Computed values

In2HfO5 [Pnma] was studied in DFT-HSE06, where its magnetic moment per atom equals 0.00 μ_B/atom.
In2GaO4 [Fd-3m] was studied in r2SCAN+rVV10, from the optical spectrum, where its free-carrier plasma frequency ω_p equals 3.60 eV.